Within PBE, Np3Pd2As2Te (R-3m) is found to have a volume of 23.4 Å³ per atom.